Calculations on YbRu2Al10 (No. 63) with r2SCAN meta-GGA yield an electronic DOS at the Fermi energy of 0.40 per eV per atom.